Calculated properties

LaHBr2 in P63/mmc
functional: rev-vdW-DF2
density ρ: 4.93 g/cm^3
E_compound − E_competing phases: -42 meV atom⁻¹

tetragonal Sr2CrF6 in I4/mmm
functional: r2SCAN+U
density ρ: 4.28 g/cm^3